Computed values

## ordered Na0.5Li0.5NbN2 (P2/m)
DFT-PBEsol results
energy of mixing from NaNbN2 and LiNbN2 in the R-3m structure: 24.33 meV/atom